Calculated properties

Compound & Case & Functional & Remark & Apparent reaction barrier measured from the isolated neutral site and gaseous H2 [eV] \\
\hline
unbroken Si-N bond near the Si2N2O-on-Si(001) interface & 2.2 Å into the amorphous Si2N2O from interface 1, total charge 0, reaction: Si-N + H2 → Si-H + H-N & DFT-HSE06 & one path at one site in one model; the top is that of the reactants' approach, before the bond breaks; not checked against measurements & 1.66 \\